Simulation summary

[PBEsol] CrCo, (110) film, about 9 Å thick ({100} on the underlying cubic axes), with Nb for the outermost Cr: D(E) averaged from about 0.2 eV below to about 0.2 eV above EF = 1.312 states/eV per atom, spin polarization around the Fermi energy = 4.85 %, largest single-site spin moment (m_max) = 0.346 μ_B
[PET-OMat-S (machine-learned potential)] LiGaGe (F-43m): polycrystalline longitudinal elastic wave velocity vl = 4.408 km s⁻¹, transverse elastic wave velocity in the polycrystal = 2.599 km s⁻¹, θD from elastic constants = 326.6 K
[PBE+D3(BJ)] hexagonal close-packed Al, point defect Cd_{Al}, sublattice concentration 1/48 (remark: doubtful: it includes the strain energy of another functional's geometry): substitution energy = 0.89 eV
[PBEsol] rhombohedral C2 Ta1 Ti1 (R-3m), point defect V_{Ti}^{0}, supercell of 28 atoms: D(E) averaged from about 0.4 eV below to about 0.4 eV above EF = 0.246 states/eV per atom
[PBEsol] rhombohedral La1 Mg2 O6 Ta1 (R-3) (remark: without LO-TO splitting): highest Γ-point phonon frequency = 763 cm-1
[HSE06@PBE] BeZnSe2 (I-42d), (110) surface, 5.8 Å film: calculated electronic band gap = 3.04 eV
[PBE] tetragonal Co9 S8 (I4/mmm), point defect I_{S} (4-fold site), sublattice concentration 1/16: length of lattice vector a = 7.003 Å, unit-cell edge length c = 9.921 Å, mean distance between the dopant and its 4 nearest neighbours = 2.357 Å, relative change in volume per atom = 3.765 %
[HSE06@PBE] c-BAs: calculated minimum direct energy gap = 4.065 eV [experiment: smallest direct gap 4.12 eV (298 K, ellipsometry)]
[HSE06@PBE] orthorhombic ordered Si0.75Ge0.25 (Imm2): calculated electronic band gap = 0.83 eV
[vdW-DF-cx] trigonal C1 Ge3 (P3m1), (11-20) slab, 7.2 Å thick film: E_vac − E_CBM = 4.11 eV
[PBEsol] trigonal C1 N1 Ti1 W1 (P3m1), point defect Zr_{Ti}, doped with 25% zirconium: D(E) averaged from about 0.4 eV below to about 0.4 eV above EF = 0.392 states/eV per atom, spin polarization around the Fermi energy = -4.54 %, M_tot per cell = 2.542 μ_B, largest single-site spin moment (m_max) = 0.401 μ_B
[PBE+D3(BJ)] rhombohedral Hf1 I2 N2 Zr1 (R3m), point defect Cu_{i}^{0}, supercell of 24 atoms: calculated maximum bandgap in the neighbourhood of the Fermi energy = 0.623 eV, calculated gap between the highest occupied and lowest unoccupied levels = 0.000 eV
[r²SCAN] tetragonal Fe6 Pd1 Pt1 (P4/mmm), point defect Pt_{Pd}^{0}, 32-atom cell, μi = μi(pure element) (remark: doubtful: it includes the strain energy of another functional's geometry): defect formation energy = -0.62 eV
[PBE] rhombohedral Al2 C1 S1 (R3m), point defect P_{C}, sublattice concentration 1/16: length of lattice vector a = 3.478 Å, unit-cell edge length c = 18.25 Å, mean distance between the dopant and its 4 nearest neighbours = 2.338 Å, relative change in volume per atom = 1.298 %
[PET-OMat-S (machine-learned potential)] trigonal ordered MoS1.5Te0.5 (P3m1), point defect Mo_{S}^{0} (site 1 of 6), 36-atom cell, μi = μi(pure element) (remark: doubtful: it includes the strain energy of another functional's geometry): defect formation energy = 4.81 eV
[HSE06] rhombohedral Mg1 Sb1 Se3 (R-3): calculated minimum direct energy gap = 1.940 eV